Simulation summary

With r2SCAN+U, we obtain for 2H-CuYO2 [P63/mmc] a shear modulus of 36 GPa and a Young's modulus of 99 GPa.

Calculations on rhombohedral SnNaN [R3m] with r2SCAN+rVV10 yield a shear modulus of 31 GPa and a Young's modulus of 78 GPa.

With r2SCAN meta-GGA, we obtain for monoclinic ordered MoGe0.5Si0.5As [Cm] a shear modulus of 103 GPa and a Young's modulus of 252 GPa.

With r2SCAN meta-GGA, we obtain for hexagonal BeTaB [P63/mmc] a shear modulus of 240 GPa and a Young's modulus of 547 GPa.

Calculations on Cr2ZrVO6 [P-31c] with r2SCAN meta-GGA yield a shear modulus of 107 GPa and a Young's modulus of 276 GPa.

Calculations on monoclinic NbOI2 (niobium oxydiiodide) [C2] with r2SCAN+rVV10 yield a shear modulus of 20 GPa and a Young's modulus of 50 GPa.

Calculations on hexagonal V4GaN3 [P-6m2] with DFT-LDA yield a shear modulus of 215 GPa and a Young's modulus of 518 GPa.

Calculations on MgSn3Sb3Te [Pm-3m] with r2SCAN+rVV10 yield a shear modulus of 24 GPa and a Young's modulus of 63 GPa.

Calculations on monoclinic AlBe2LiS4 [Pc] with r2SCAN meta-GGA yield a shear modulus of 41 GPa and a Young's modulus of 105 GPa.

Calculations on Cs4TiSiAs4 [I222] with r2SCAN meta-GGA yield a shear modulus of 6 GPa and a Young's modulus of 17 GPa.

Calculations on orthorhombic RuFe2Te3Se3 [Pmn21] with r2SCAN+rVV10 yield a shear modulus of 86 GPa and a Young's modulus of 207 GPa.

Calculations on orthorhombic ordered Mg0.25Zn0.75O [Pmn21] with r2SCAN meta-GGA yield a shear modulus of 44 GPa and a Young's modulus of 119 GPa.

With r2SCAN meta-GGA, we obtain for orthorhombic Si2C5 [Pna21] a shear modulus of 15 GPa and a Young's modulus of 39 GPa.

With r2SCAN+rVV10, we obtain for BP [P63mc] a shear modulus of 174 GPa and a Young's modulus of 391 GPa. When BP (F-43m) is measured, the shear modulus is 136 GPa and the Young's modulus is 324 GPa.

With r2SCAN+rVV10, we obtain for triclinic Sm2Hg2W3O16S [P1] a shear modulus of 24 GPa and a Young's modulus of 58 GPa.

With r2SCAN meta-GGA, we obtain for TiFe4CoAl2 [R3m] a shear modulus of 36 GPa and a Young's modulus of 100 GPa.

With r2SCAN meta-GGA, we obtain for B3 magnesium telluride a shear modulus of 14 GPa and a Young's modulus of 37 GPa.

Calculations on hexagonal MoMg3As2S2 [P63/mmc] with r2SCAN meta-GGA yield a shear modulus of 60 GPa and a Young's modulus of 148 GPa.

With r2SCAN+rVV10, we obtain for tetragonal ordered CuTe0.25S0.75 [I-42m] a shear modulus of 16 GPa and a Young's modulus of 45 GPa.

With r2SCAN meta-GGA, we obtain for orthorhombic Co2FeB [Pnma] a shear modulus of 112 GPa and a Young's modulus of 290 GPa.

With r2SCAN+U, we obtain for monoclinic Ni2Ge3O8 [C2/m] a shear modulus of 80 GPa and a Young's modulus of 207 GPa.

With r2SCAN meta-GGA, we obtain for SiC3 [P63mc] a shear modulus of 73 GPa and a Young's modulus of 190 GPa.

Calculations on Ba4Ca2YAgHf8O24 [Pm] with r2SCAN meta-GGA yield a shear modulus of 88 GPa and a Young's modulus of 224 GPa.

Calculations on tetragonal Re4CaB4 [P42/n] with r2SCAN meta-GGA yield a shear modulus of 128 GPa and a Young's modulus of 329 GPa.